Calculated properties

r2SCAN run on orthorhombic CoIr2Mo (Cmcm) finished: cell parameter a = 5.403 Å, lattice constant b = 9.296 Å, c-axis length = 4.276 Å
r2SCAN run on hexagonal PtY2Si3 (P6/mmm), Co_Pt defect, on 1 of 4 sublattice sites finished: cell parameter a = 8.060 Å, c-axis length = 4.099 Å, ⟨d_NN⟩ (dopant site, 3-fold coordination) = 2.226 Å, ΔV/V (per-atom volumes) = -1.406 %